{"formula": "orthorhombic Co1 Rh3 Ru3 Ti1", "sg": "Pmm2, No. 25", "xc": "DFT-r2SCAN", "remark": "doubtful: it includes the strain energy of another functional's geometry", "mixing enthalpy with respect to Pmm2 Rh₃Co₄Ti and Pmm2 Rh₃Ru₄Ti [meV/atom]": 39.42}